r²SCAN gives Zr2CSi (Pmmn, No. 59) a volume of 16.3 Å^3/atom.

PBE gives a 2D slab of Bi2SbAsSe3Te3 (-1% biaxial strain in its plane) a theoretical minimum direct band gap of 0.978 eV.